Formula, Space group, System, Functional, Remark, Result
C7H4Cl2O, P21, +3% biaxial (001) strain at constant perpendicular cell length, rVV10, -, effective mass of electrons 3.38 m0
ZnC2N2S2, C2/c, -, PET-OMAD-S (machine-learned potential), -, E_f 0.1 eV per atom
Ca3FeNb2O9, P-3m1, at 3 gigapascals, GGA-PBEsol, -, lattice parameter a 5.534 Å; c-axis length 6.808 Å; theoretical density 4.652 g cm⁻³; average nearest-neighbor distance 2.099 Å; minimum first-shell coordination distance d_min of Fe 1.965 Å; maximum distance from Fe to its first-shell neighbors 1.965 Å
PdPtSi2, P4mm, [100] axis strained uniaxially by +0.5%, r²SCAN, -, cell volume per atom 14 Å^3/atom
Zr3Pt2S7Se3, P3m1, -, r2SCAN+D3(BJ), -, calculated energy gap 0.2 eV
Mg3Sn3S2Te4, P4mm, -, MACE-MPA-0 (machine-learned potential), -, E_f -0.6 eV per atom
Sr2Bi2O2Se3, C2/m, +3% equibiaxial strain in (001), PBEsol+D3(BJ), -, calculated Eg^dir 1.201 eV
V7Rh, Im-3m, -, BEEF-vdW, -, cell volume per atom 13 Å^3/atom
Ca2GeF8, C2/m, -, PET-MAD-S 1.6 (machine-learned potential), -, bulk elastic modulus 75 GPa
TiW, P4/mmm, -, AM05, -, density of states within about 0.4 eV of the Fermi energy 1.514 states/eV per atom
PtCo5Al6, Cmmm, -, PET-OMat-S (machine-learned potential), without LO-TO splitting, top zone-centre optical mode 387 cm^-1
Nb2Re2S5Te3, P3m1, +2% equibiaxial strain in (0001), N12-SX, -, density of states within about 0.4 eV of the Fermi energy 0.490 states/eV per atom